DFT results

formula & space group & system & functional & remark & result \\
\hline
actinium oxybromide & No. 129 & - & DFT (r2SCAN) & without LO-TO splitting & highest Γ-point phonon frequency 430 cm⁻¹ \\
BaTaSbO$_{6}$ & No. 163 & electron carriers & r2SCAN+SOC & - & thermopower at room temperature for a doping level of 1e+18 cm⁻³ -563 μV K⁻¹; thermopower at room temperature for a doping level of 1e+19 cm⁻³ -365 μV K⁻¹; thermopower at room temperature for a doping level of 1e+20 cm⁻³ -172 μV K⁻¹; thermopower at room temperature for a doping level of 1e+21 cm⁻³ -28 μV K⁻¹ \\
ErCl3 & C2/m & electrons & hybrid DFT (HSE06) & - & thermopower at 600 K for a doping level of 1e+18 cm⁻³ -711 μV K⁻¹; thermopower at 600 K for a doping level of 1e+19 cm⁻³ -513 μV K⁻¹; thermopower at 600 K for a doping level of 1e+20 cm⁻³ -318 μV K⁻¹; thermopower at 600 K for a doping level of 1e+21 cm⁻³ -139 μV K⁻¹ \\
manganese(II) ferrocyanide & No. 162 & - & DFT (r2SCAN) & - & shortest C–N bond length 1.17 angstrom; shortest Fe–C bond length 1.86 angstrom; shortest Mn–N bond length 2.23 angstrom \\
ordered CuIn$_{0.5}$Al$_{0.5}$Se$_{0.5}$S$_{1.5}$ & No. 1 & electron carriers & r2SCAN+SOC & - & (S²σ/τ)_max at room temperature 1.7 ×10¹⁰ W/(m K² s); (S²σ/τ)_max at T = 600 K 4.5 ×10¹⁰ W/(m K² s); (S²σ/τ)_max at T = 900 K 8.1 ×10¹⁰ W/(m K² s) \\
rock-salt NbC & Fm-3m & at 300 K & DFT (r2SCAN) & - & cubic anharmonic force as a percentage of the harmonic force at classical thermal displacements 12; percentage contribution of four-phonon processes to the scattering of heat-carrying phonons 56; coherences' conductivity κ$_{C}$ as a percentage of total lattice thermal conductivity 0.00 \\
ZnInON & No. 26 & - & DFT (r2SCAN) & - & zinc phonon band centre 171 cm⁻¹; indium phonon band centre 159 cm⁻¹; oxygen phonon band centre 388 cm⁻¹; nitrogen phonon band centre 543 cm⁻¹ \\
SbOSe & No. 5 & T = 300 K & r2SCAN+rVV10 & - & κ$_{L}$ along a 1.9 W/(m K); phonon thermal conductivity along b 3.0 W/(m K); κ$_{ph}$ ∥ c 1.2 W/(m K) \\